DFT results

HSE06-D3(BJ)//r2SCAN+rVV10 gives the reaction O-H* + Ru(PhEt)(Et-chd) → O-Ru(PhEt)(Et-chd·H)* (Ru(PhEt)(Et-chd) = (1-ethyl-1,4-cyclohexadiene)(ethylbenzene)ruthenium) on wurtzite CoO(0001) with 5.7 bridging OH per nm² (a model of native cobalt oxide) (1.40 nm² periodic slab model) (remark: not checked against measurements) a reaction energy to the adsorbed products, relative to the separated reactants of -0.18 eV.